Within PBE+U+D3(BJ), AgAu3O2 (space group R-3m) is found to have a volume of 18 Å³ per atom. In2GaAlO6 (space group P-6m2) ((0001) in-plane biaxial strain of +1%) was studied in PBEsol, where its volume equals 12 Å³ per atom. Au2AgIn2 (space group P3m1) was studied in PBE+D3(BJ), where its volume equals 20 Å³ per atom. Cd2Au (space group I4/mcm) was studied in MACE-MPA-0 (machine-learned potential), where its volume equals 22 Å³ per atom. RhIrO4 (space group Cmmm) (under 4 GPa pressure) was studied in PBEsol, where its volume equals 10 Å³ per atom. MgZn5O6 (space group P3m1) ((0001) in-plane biaxial strain of -1%) was studied in rigid-ion Morse (force field), where its volume equals 12 Å³ per atom. Within PBEsol, YAg5 (space group P6/mmm) is found to have a volume of 20 Å³ per atom. Li2Be2CTe (space group P4mm) (under 15 GPa pressure) was studied in PW91, where its volume equals 11 Å³ per atom.